Within r2SCAN meta-GGA, ZrGa2Ba3O8 (P-3m1, #164) (remark: has imaginary modes; without LO-TO splitting) is found to have a highest-frequency Γ mode without LO–TO splitting of 804 cm-1.
Ruddlesden–Popper In2La2BaO7 was studied in r2SCAN meta-GGA, where its largest phonon frequency in the Brillouin zone equals 673 cm-1, its DOS-weighted average phonon frequency ω_av equals 263 cm-1, its Θ_D from the first moment of the phonon DOS equals 505 K, its largest phonon band gap equals 0 cm-1, its phonon zero-point energy E_ZP equals 48.9 meV/atom and its c_V(298 K) equals 0.337 J/g·K.
Within r2SCAN+SOC, conduction electrons in CaH4P2O8 (P-1, #2) is found to have a S at carrier concentration 1e+18 cm⁻³ and T = 900 K of -551 μV K⁻¹, a S at carrier concentration 1e+19 cm⁻³ and T = 900 K of -354 μV K⁻¹ and a S at carrier concentration 1e+20 cm⁻³ and T = 900 K of -170 μV K⁻¹.
Holes in AgF (P63/mmc) was studied in r2SCAN+SOC (remark: The undoped crystal's own electrons and holes change the coefficient by 10 μV/K or more up to 10¹⁹ per cm³ at 300 K, up to 10²⁰ at 600 K and up to 10²¹ at 900 K, and the second set's often at heavier doping and lower temperature too. Those values, of which some even have their sign reversed, hang on the gap, and on giving electrons and holes the same relaxation time. r2SCAN usually makes a gap too narrow. HSE06 gives these bands a gap of 1.43 eV), where its S at carrier concentration 1e+18 cm⁻³ and T = 900 K equals -87 μV K⁻¹, its S at carrier concentration 1e+19 cm⁻³ and T = 900 K equals -83 μV K⁻¹, its S at carrier concentration 1e+20 cm⁻³ and T = 900 K equals -34 μV K⁻¹ and its S at carrier concentration 1e+21 cm⁻³ and T = 900 K equals 229 μV K⁻¹.
Within r2SCAN+U, ScFeBa2O5 (P21/m, #11) (at 600 K) is found to have a phononic part of the thermal conductivity for heat flow along the crystallographic a axis of 1.5 W/mK, a κ_L along b of 2.0 W/mK and a lattice thermal conductivity κ_l in the c direction of 1.6 W/mK.
Within r2SCAN meta-GGA, YNi4As2 (P42/mnm) is found to have a mean CLTE (1000 K) of 13.7 10⁻⁶/K and a mean CLTE (1300 K) of 14.0 10⁻⁶/K.
Within r2SCAN meta-GGA, arsenopyrite-type FeAsTe is found to have a closest Fe–As contact distance of 2.32 Å and a closest Fe–Te contact distance of 2.57 Å.
GeSb2Te4 (R3m, #160) was studied in r2SCAN+SOC (remark: The undoped crystal's own electrons and holes change the coefficient by 10 μV/K or more up to 10¹⁹ per cm³ at 300 K, up to 10²⁰ at 600 K and up to 10²⁰ at 900 K, and the second set's often at heavier doping and lower temperature too. Those values hang on the overlap, and on giving electrons and holes the same relaxation time. r2SCAN can close a real gap. HSE06 gives these bands no gap), where its intrinsic thermopower at 300 K equals 12 μV K⁻¹, its intrinsic thermopower at 600 K equals 25 μV K⁻¹ and its intrinsic thermopower at 900 K equals 22 μV K⁻¹.
Within HSE06+SOC, Al2Ru (Fddd, #70) is found to have an electrical conductivity per relaxation time σ/τ of the undoped material at 300 K of 3.1e-05 ×10¹⁸ per Ω m s, an electrical conductivity per relaxation time σ/τ of the undoped material at 600 K of 0.026 ×10¹⁸ per Ω m s and an electrical conductivity per relaxation time σ/τ of the undoped material at 900 K of 0.31 ×10¹⁸ per Ω m s.
Within HSE06+SOC, conduction electrons in CsBe2BO3F2 (R32, #155) is found to have a S at carrier concentration 1e+18 cm⁻³ and T = 900 K of -549 μV K⁻¹, a S at carrier concentration 1e+19 cm⁻³ and T = 900 K of -352 μV K⁻¹ and a S at carrier concentration 1e+20 cm⁻³ and T = 900 K of -168 μV K⁻¹.
Within r2SCAN+U, angelellite (Fe4O11As2) (at 300 K) is found to have a size of cubic forces relative to harmonic forces in per cent for classical thermal motion of 15, a percent 4-phonon contribution to τ⁻¹ of heat-carrying phonons of 5 and a percentage of κ_lat carried by phonon coherences of 7.
YScAs2O8 (I-4m2, #119) was studied in r2SCAN meta-GGA (remark: without LO-TO splitting), where its highest-frequency Γ mode without LO–TO splitting equals 916 cm-1.
Within r2SCAN meta-GGA, β-WB (at 600 K) (remark: metallic, and in good metals electrons carry most of the heat; by r2SCAN, their part is 56 W/(m K) at 300 K; the lattice part leaves out scattering by electrons, so may be too high) is found to have a phononic part of the thermal conductivity for heat flow along the crystallographic a axis of 12 W/mK, a κ_L along b of 13 W/mK and a lattice thermal conductivity κ_l in the c direction of 14 W/mK.
LiCa2C3H (P4/mbm, #127) was studied in r2SCAN meta-GGA, where its frequency of the most intense IR-active phonon equals 1762 cm-1, its I_IR of the strongest band equals 3600 km/mol, its total integrated IR intensity equals 10842 km/mol and its maximum polar LO phonon wavenumber equals 1810 cm-1.
α-CaF2 was studied in r2SCAN meta-GGA, where its Fröhlich α (electrons) equals 3.63, its electron polaron binding energy E_p equals 225 meV, its polaron-renormalized electron effective mass equals 1.3 m_0 and its averaged LO-phonon energy E_LO equals 59 meV.
Within r2SCAN meta-GGA, NiO2 (P63mc, #186) is found to have a powder d_eff of 5.19 pm/V, a largest nonlinear optical coefficient d with fundamental and second harmonic polarised in the same direction of 6.03 pm/V and a Miller δ of 0.006 pm/V.